DFT results

ordered Cs0.5Rb0.5PbCl1.5I0.5Br (#25) by PBE (remark: doubtful: it includes the strain energy of another functional's geometry) => mixing enthalpy with respect to Pmm2 Cs2Pb2Cl3IBr2 and Pmm2 Rb2Pb2Cl3IBr2 0.963 meV/atom